Simulation summary

## Ba2CuTe3 [P1, no. 1]
r2SCAN meta-GGA results
volume: 36.9 Å³ per atom

## N16NaSr7Ti4V4 [Cm, no. 8], without spin polarization
r2SCAN meta-GGA results
volume: 14.0 Å³ per atom

## ZnGe2P2 [C2]
r2SCAN+rVV10 results
volume: 20.3 Å³ per atom

## LiMg8N20Ta7Zn4 [P1, no. 1]
r2SCAN meta-GGA results
volume: 13.0 Å³ per atom